r2SCAN+U gives Mg3Ti4(PO4)6 in P-1 a saturation magnetic polarisation J_s of 0.11 T.

DFT (r2SCAN) gives YZr2Co9 in No. 166 a saturation magnetic polarisation J_s of 0.81 T and a spin polarisation P(E_F) of -51 %.

r2SCAN+rVV10 gives Ta2WSe2S4 in No. 156 a saturation magnetic polarisation J_s of 0.081 T and a spin polarisation P(E_F) of -46 %.

DFT (r2SCAN) predicts that kappa-Hf9V4S has a saturation magnetic polarisation J_s of 0.008 T and a spin polarisation P(E_F) of -3 %.

DFT (r2SCAN) gives Mn9Fe4Ga11 in No. 65 a saturation magnetic polarisation J_s of 0.13 T and a spin polarisation P(E_F) of -3 %.

DFT (r2SCAN) gives K5Np2F12 in No. 12 a saturation magnetic polarisation J_s of 0.23 T and a spin polarisation P(E_F) of 100 %.

DFT (r2SCAN) gives Na3Np2TiS6 in No. 12 a saturation magnetic polarisation J_s of 0.39 T.

DFT (r2SCAN) predicts that Y6Pd2S in No. 14 has a saturation magnetic polarisation J_s of 0.074 T and a spin polarisation P(E_F) of 7 %.